Co [Fm-3m], in shear on (111) along [11-2], other stresses relaxed / PBEsol / stiffness of the softest long-wavelength acoustic wave (at 7% shear strain): 45.6 GPa
iron monoaluminide [Pm-3m, #221], in tension along [100], other stresses relaxed / r2SCAN (remark: a lower, probably false magnetic state was set aside; run without spin, though a magnetic state lies lower at the highest stress) / stiffness of the softest long-wavelength acoustic wave (at 5% tensile strain): 68.6 GPa
ruthenium monosilicide [Pm-3m, #221], in biaxial tension in (111), equal strains in the plane, free along its normal / r2SCAN (remark: past the first instability in r2SCAN) / stiffness of the softest long-wavelength acoustic wave (at 6% biaxial strain): 61.1 GPa / stiffness of the softest long-wavelength acoustic wave (at 10% biaxial strain): 38.6 GPa / stiffness of the softest long-wavelength acoustic wave (at 16% biaxial strain): 12.5 GPa
Mo$_{3}$Al [Pm-3n, #223], Cr3Si-type structure, in tension along [100], other stresses relaxed / r2SCAN / stiffness of the softest long-wavelength acoustic wave (at 12.5% tensile strain): 63.7 GPa / stiffness of the softest long-wavelength acoustic wave (at 17.5% tensile strain): 45.1 GPa
scandium trialuminide [Pm-3m, #221], L12 structure, in compression along [111], other stresses relaxed / r2SCAN / stiffness of the softest long-wavelength acoustic wave (at 12% compressive strain): 44.5 GPa
Pd$_{2}$Al$_{3}$ [P-3m1, #164], D513 structure, in tension along [2-1-10], other stresses relaxed / r2SCAN (remark: past the first instability in r2SCAN) / stiffness of the softest long-wavelength acoustic wave (at 15% tensile strain): 16.3 GPa / stiffness of the softest long-wavelength acoustic wave (at 17.5% tensile strain): 6.5 GPa
titanium aluminide [P4/mmm, #123], L10 structure, in compression along [001], other stresses relaxed / r2SCAN (remark: past the first instability in r2SCAN) / stiffness of the softest long-wavelength acoustic wave (at 12% compressive strain): 13.7 GPa
Cu$_{3}$Sn [Pmmn, #59], D0a structure, axes b < c < a, in tension along [100], other stresses relaxed / r2SCAN / stiffness of the softest long-wavelength acoustic wave (at 8.8% tensile strain): 14.4 GPa
tungsten carbide [P-6m2, #187], WC-type structure, in compression along [10-10], other stresses relaxed / r2SCAN (remark: past the first instability in r2SCAN) / stiffness of the softest long-wavelength acoustic wave (at 16% compressive strain): -10.1 GPa
ZrN [Fm-3m], under a constant hydrostatic pressure of 8 GPa, in tension along [111], other stresses relaxed, stress and strain counted from the hydrostatic state / r2SCAN / stiffness of the softest long-wavelength acoustic wave (at 15% tensile strain): 77.1 GPa / stiffness of the softest long-wavelength acoustic wave (at 20% tensile strain): 23.6 GPa
trinickel silicide [Pm-3m, #221], L12 structure, in tension along [111], other stresses relaxed / r2SCAN / stiffness of the softest long-wavelength acoustic wave (at 5% tensile strain): 60.8 GPa / stiffness of the softest long-wavelength acoustic wave (at 7.5% tensile strain): 46.6 GPa
GaSb [F-43m], under a constant hydrostatic pressure of 4 GPa, in tension along [111], other stresses relaxed, stress and strain counted from the hydrostatic state / r2SCAN / stiffness of the softest long-wavelength acoustic wave (at 17.5% tensile strain): 8.3 GPa
HfN [Fm-3m], in tension along [110], other stresses relaxed / r2SCAN / stiffness of the softest long-wavelength acoustic wave (at 15% tensile strain): 60.0 GPa